Computed values

CAM-B3LYP predicts that bismuth vanadate in I41/a (lattice parameters set to InVO4 values) has a computed smallest direct gap of 5.804 eV.
r2SCAN predicts that TaWTiC3 in R3 has a density of states within about 0.2 eV of the Fermi energy of 0.858 states/eV per atom, a direction-averaged Drude plasma frequency of 4.447 eV, a free-carrier plasma energy in the ab plane of 4.690 eV, a bare c-axis plasma frequency ωp,c of 3.917 eV, a ρ0λ averaged over transport directions of 7.833 10⁻¹⁶ Ω m² and an in-plane ρλ product of 7.283 10⁻¹⁶ Ω m².
MACE-MPA-0 (machine-learned potential) gives SrPtO3 in Imma (remark: without LO-TO splitting) a top zone-centre optical mode of 517 cm-1.
r2SCAN predicts that Mg5AsP7 in Cm has an ω_max(Γ) of the simulation cell of 506.2 cm-1.
OFR2 predicts that potassium fluoroselenite in P21/m (+1.6% [100] uniaxial strain) has an atomic volume of 18 A^3/atom.
PBEsol gives MnNi2 in C2/m (remark: not the ground state) an E_form of 0.0 eV/atom.
r2SCAN gives CaSe3 in Pc (lattice parameters set to BaSe3 values) (remark: doubtful: it relaxed to a cell whose proportions differ from the given one's by over 8%; without LO-TO splitting) a top zone-centre optical mode of 250 cm-1.
PBEsol predicts that ordered EuCo2As0.5P1.5 in Amm2 has a compression modulus of 108 GPa.